Crystal, Space group, Case, Theory, Remark, Total formation energy of the relaxed residual defects [eV]
boron nitride, -, "N PKA, hexagonal BN structure, bonded to 3 B, 192-atom cell at 0 K, at r2SCAN+rVV10's lattice, kicked about 3° off [0001], 88° from pointing at a bonded neighbour, on a line that passes 0.2 Å from the B atom 3.2 Å ahead, one trajectory after a recoil of 32.6 eV", HSE06 on r2SCAN geometries, not checked against measurements, 10.34
carborundum, P63mc, "C PKA, polytype 4H, site: one of the inequivalent positions, coordination: 4 Si, cell: 192 atoms at 0 K, recoil direction: [0.01 0.04 -0.05 1], angle to bonded-neighbor direction: 69°, impact parameter: 0.1 Å to Si lying 3.1 Å ahead, recoil energy: 67.5 eV, one run", HSE06 on r2SCAN geometries, not checked against measurements, 5.77